First-principles data

Calculations on a (11-20) thin film of intermetallic MgZnIn (thickness ≈ 9 Å, Al substituted for the outermost In) with HSE06 yield a DOS near E_F (about ±0.2 eV) of 0.417 states/eV per atom.

With vdW-DF-cx, we obtain for the (100) surface of BaCu2P2 [P4/nmm] (8.5 Å film) a DOS near E_F (about ±0.2 eV) of 0.440 states/eV per atom.

Calculations on a (100) thin film of titanium rhodium silicide TiRhSi (with a thickness of about 12 Å) with HSE06 yield a DOS near E_F (about ±0.2 eV) of 0.450 states/eV per atom.

With PBEsol, we obtain for the (110) surface of Mg3La4Ge [P4/mmm] (8.3 Å film) a DOS near E_F (about ±0.2 eV) of 0.987 states/eV per atom.

Calculations on a (110)-oriented intermetallic VPt4Pd2 surface [C2/m] (film 10.5 angstroms in thickness) with r²SCAN+SOC yield a DOS near E_F (about ±0.2 eV) of 0.820 states/eV per atom.

With TASK, we obtain for a (0001)-oriented intermetallic Rh2In3 surface [P-3m1] (film 5.5 angstroms in thickness) a DOS near E_F (about ±0.2 eV) of 0.398 states/eV per atom.

Calculations on a (010)-oriented intermetallic Y2Rh2Zn surface [C2/c] (film 5.3 angstroms in thickness) with SG4 yield a DOS near E_F (about ±0.2 eV) of 0.628 states/eV per atom.

Calculations on a (11-20)-oriented intermetallic CoPt2Pd surface [R-3m] (film 4.1 angstroms in thickness) with WC yield a DOS near E_F (about ±0.2 eV) of 1.522 states/eV per atom, a near-E_F spin polarization of -61.77 % and a largest single-site spin moment (m_max) of 2.180 μ_B.

With r²SCAN+SOC, we obtain for a (100)-oriented intermetallic Pu2Pt2In surface [P4/mbm] (film 3.8 angstroms in thickness) (remark: not the ground state) a DOS near E_F (about ±0.2 eV) of 1.154 states/eV per atom, a largest single-site spin moment (m_max) of 5.163 μ_B and a largest magnitude of the atomic orbital moment μ_L of 1.504 μ_B.

Calculations on a (100)-oriented intermetallic Ti5In2Bi surface [I4/mmm] (film 10.4 angstroms in thickness) with r²SCAN yield a DOS near E_F (about ±0.2 eV) of 0.949 states/eV per atom.

Calculations on the vanadium cobalt silicide VCoSi [P63mc] with optB88-vdW yield a DOS near E_F (about ±0.2 eV) of 0.309 states/eV per atom.

Calculations on the (100) facet of titanium boride Ti3B4 [Immm] (film 6.0 angstroms in thickness) with r²SCAN yield a DOS near E_F (about ±0.2 eV) of 0.519 states/eV per atom.